Calculated properties

[r2SCAN+rVV10] a-Si3N4 with an areal density of 4.3 per nm² for NH2 and 4.3 per nm² for NH, reaction [C8H17O3P]H* + HfCl4 → [C8H17O3P]HfCl3* + HCl at a full inhibitor layer of octylphosphonic acid (bound by OctPO3H2 + NH2* → PC8H18O3* + NH3; 4.3 per nm²), slab cell with a surface area of 1.16 nm² (remark: not checked against measurements; from a constrained structure, not a true saddle; its edge-sharing tetrahedra may be unusually reactive; one patch of a glass that a learned potential made; the slab has a lower form; the top may be a constrained point on the way into the layer): ΔE_TS (vs. separated reactants) = 1.12 eV
[r2SCAN+rVV10] amorphous SiO2 with 4.1 OH per nm², reaction O-H* + MoCl5 → O-MoCl4* + HCl at a full inhibitor layer of (dimethylamino)dimethyl(3,3,3-trifluoropropyl)silane (bound by SiMe2(C2H4CF3)(NMe2) + H* → SiC5H10F3* + C2H7N; 2.1 per nm²), 1.45 nm² cell (remark: an unconfirmed saddle; one patch of a glass that a learned potential made; the slab has a lower form): reacting H-Cl distance at the transition state = 1.44 Å, reacting Mo-O distance at the transition state = 1.93 Å, shortest reacting O–H distance at the TS (of 3) = 0.99 Å, longest reacting O–H distance at the TS (of 3) = 1.63 Å, reacting Mo-Cl distance at the transition state = 2.65 Å